Compound; Case; Theory; Remark; Ionization energy [eV]
MoSe2; two-dimensional crystal; PBE0@PBE; -; 5.79
Sb2SSeI2; two-dimensional crystal, +1.5% biaxial strain in its plane; PBE+D3; -; 6.07
CaCl2; two-dimensional crystal, +2.4% biaxial strain in its plane; HSE06; -; 9.01
ZrSeTe; two-dimensional crystal; LDA; -; 6.07
Ga6Te3SeS2; two-dimensional crystal; HSE06@PBE; doubtful; 5.75
PbSb2Te4; sheet; HSE06; -; 5.33
In4AlGaS6; two-dimensional crystal; HSE06@PBE; doubtful; 6.92
MoSSe; sheet; PBEsol; -; 5.59
Sn3PbS2Se2; two-dimensional crystal; r2SCAN; doubtful; 4.21
Sb4Se3Te3; sheet, +2.25% uniaxial strain along a shortest lattice vector, other dimensions held; PBE; -; 5.27
HfPt2SSe5; two-dimensional crystal, +2% uniaxial strain along a shortest lattice vector; HSE06@PBE; doubtful; 5.98
ordered GeS0.5Se0.5; two-dimensional crystal, -2.4% biaxial strain in its plane; PBE; -; 4.35